a-In2O3-SnO2-ZrO2 (30.7 mol% In2O3 and 30.1 mol% ZrO2, balance SnO2)
functional: r²SCAN+rVV10
remark: a learned potential made the glass; this method failed its lab check; its conductivities tend to be low
harmonic (Allen-Feldman) thermal conductivity at 100 K: 0.457 W m⁻¹ K⁻¹
harmonic (Allen-Feldman) thermal conductivity at 150 K: 0.621 W m⁻¹ K⁻¹
harmonic (Allen-Feldman) thermal conductivity at 200 K: 0.737 W m⁻¹ K⁻¹
harmonic (Allen-Feldman) thermal conductivity at 250 K: 0.818 W m⁻¹ K⁻¹
harmonic (Allen-Feldman) thermal conductivity at 400 K: 0.943 W m⁻¹ K⁻¹
harmonic (Allen-Feldman) thermal conductivity at 500 K: 0.980 W m⁻¹ K⁻¹

a-Al2O3-Ta2O5 (28 mol% Ta2O5, balance Al2O3)
functional: r²SCAN+rVV10
remark: a learned potential made the glass; this method failed its lab check; its conductivities tend to be low
harmonic (Allen-Feldman) thermal conductivity at 100 K: 0.396 W m⁻¹ K⁻¹
harmonic (Allen-Feldman) thermal conductivity at 150 K: 0.591 W m⁻¹ K⁻¹
harmonic (Allen-Feldman) thermal conductivity at 200 K: 0.739 W m⁻¹ K⁻¹
harmonic (Allen-Feldman) thermal conductivity at 250 K: 0.848 W m⁻¹ K⁻¹
harmonic (Allen-Feldman) thermal conductivity at 400 K: 1.04 W m⁻¹ K⁻¹
harmonic (Allen-Feldman) thermal conductivity at 500 K: 1.10 W m⁻¹ K⁻¹